compound; symmetry; method; remark; mean altermagnetic spin-splitting energy calculated with the HSE06 hybrid functional [eV]
AgMgPtO4; Imma, no. 74; a test of r²SCAN's magnetic order (no splitting calculated); -; 0.000
NaCuFe2Se3S; Cm, no. 8; a study of an altermagnet's splitting in HSE06 (with r²SCAN's k-mesh correction); from a coarse k-mesh; 0.098
NaOsO3; R-3c; a study of an altermagnet's splitting in HSE06 (with r²SCAN's k-mesh correction); -; 0.054
chromium(III) selenide; R-3c, no. 167; a test of r²SCAN's magnetic order (no splitting calculated); -; 0.000
molybdenum trifluoride; Pm-3m, no. 221; a test of r²SCAN+U's magnetic order (no splitting calculated); -; 0.000
V2SCl3; C2/c; a test of r²SCAN+U+rVV10's magnetic order (no splitting calculated); -; 0.000
Na2MnH2O; R3m, no. 160; a test of r²SCAN's magnetic order (no splitting calculated); -; 0.000
Rb2OsTaO6; Imma; a study of an altermagnet's splitting in HSE06 (with r²SCAN+rVV10's k-mesh correction); -; 0.036
Ca2BiIrO6; R-3, no. 148; a test of r²SCAN's magnetic order (no splitting calculated); -; 0.000
CsPd2F6; Imma, no. 74; a study of an altermagnet's splitting in HSE06 (with r²SCAN's k-mesh correction); -; 0.024
CuFeO(AsO4); C2/c; a study of an altermagnet's splitting in HSE06 (with r²SCAN+rVV10's k-mesh correction); -; 0.083
Mn2OTe; P4/mmm, no. 123; a test of r²SCAN's magnetic order (no splitting calculated); -; 0.000